With r²SCAN+D3(BJ), we obtain for the (0 1 0) facet of alpha-Ga (3.8 Å thin film) (remark: doubtful: it includes the strain energy of another functional's geometry) a surface energy of 0.91 J/m2. In the lab, Ga (Cmce) shows a mean surface energy of 0.77 J/m² (293 K).